{"formula": "p(2×2) asymmetric-dimer reconstruction of clean Ge(100)", "case": "Cl atom (bonded to B, and to Ge of the surface) of intact adsorbed BCl3, adsorbate coverage of 0.78 per nm²", "xc": "r2SCAN on r2SCAN+rVV10 geometries", "remark": "partly dissociated, with a bond stretched by over 18%; at best metastable, as a reacted form is lower", "Cl Bader charge (ground state) [e]": -0.56, "q_Bader(Cl) with the core hole (hole charge included) [e]": 0.02, "core-hole-induced increase in the adsorbate's Bader electron count (overestimates CT)": 0.40}
{"formula": "aluminum nitride (AlN)", "case": "beryllium–yttrium defect pair (Be_Al–Y_Al), charge 0, spin 1/2, about C1 symmetry, nucleus: N with 1 Be at 1.83 Å, 2 Al at 1.92 to 1.94 Å and 1 Y at 2.19 Å, with the most spin", "xc": "r2SCAN on HSE06 geometries", "¹⁴N nuclear quadrupole coupling constant [MHz]": 4.32, "atomic spin population (Voronoi partitioning) [electrons]": 0.641}